Computed values

Formula & Symmetry & Functional & Result \\
\hline
C6H9TlF3NO & P21/c & rVV10 & VRH shear modulus G 7.00 GPa; isotropic Young's modulus in the Voigt–Reuss–Hill (VRH) scheme 18.22 GPa; Poisson's ratio ν_H in the Hill approximation 0.302 \\
Cs2NaSbClF5 & I4mm & DFT (r2SCAN) & calculated minimum vertical band gap 4.439 eV \\
Ni5InP & P4/mmm & DFT (PBEsol) & lowest zone-centre optic mode frequency (negative when imaginary) 129.8 1/cm \\
La3Pt3InGaSn & Pm & MS1 & electronic DOS in a window of about ±0.2 eV centered on the Fermi energy 0.607 states/eV per atom \\